Calculated properties

We ran HSE06 hybrid DFT on AgInSn2 (P4/mmm) (remark: doubtful: it includes the strain energy of another functional's geometry) and found that its formation energy is 0.1 eV per atom.
When Ca3In2Mg2 (Immm) is calculated with r2SCAN meta-GGA, the formation energy is -0.4 eV per atom.
When Au4HfSc (C2/m) is calculated with PET-OMat-S (machine-learned potential), the formation energy is -0.7 eV per atom.
When ordered Si0.5Ge0.5O2 (Cmmm) is calculated with SevenNet-l3i5 (machine-learned potential), the formation energy is -2.1 eV per atom.
When a sheet of Ga6Te2Se3S (Cm) (1 layer) is calculated with rev-vdW-DF2, the formation energy is -0.4 eV per atom.
When C4MoTi3 (R-3m) is calculated with r2SCAN+rVV10, the formation energy is -0.8 eV per atom.
We ran DFT (PBEsol) on IrO4W (I41md) and found that its formation energy is -1.4 eV per atom.
When Al3As3In2P2 (C2) is calculated with TM (remark: doubtful: it includes the strain energy of another functional's geometry), the formation energy is -0.3 eV per atom.
When V2WSi2 (P4/mbm) is calculated with HSE06 hybrid DFT (remark: doubtful: it includes the strain energy of another functional's geometry), the formation energy is -0.5 eV per atom.
When AgAu2CaIn3Y2 (Imm2) is calculated with DFT (PBEsol), the formation energy is -0.7 eV per atom.
When vacancy-ordered double perovskite Cs2TeCl6 (Fm-3m) is calculated with PET-OMat-S (machine-learned potential), the formation energy is -1.5 eV per atom.
When MgAgSn (F-43m) is calculated with DFT-LDA (remark: doubtful: it includes the strain energy of another functional's geometry), the formation energy is -0.2 eV per atom.
We ran DFT (PBEsol) on AgFr3K2P2 (R-3m) and found that its formation energy is -0.2 eV per atom.
We ran r2SCAN meta-GGA on HfPd2Si2 (I4/mmm) and found that its formation energy is -0.7 eV per atom.
We ran BEEF-vdW on Ba6PtNi (P-31c) (remark: doubtful: it includes the strain energy of another functional's geometry) and found that its formation energy is -0.3 eV per atom.
When Fe6GaGe (Fm-3m) is calculated with LAK (remark: doubtful: it includes the strain energy of another functional's geometry), the formation energy is 0.0 eV per atom.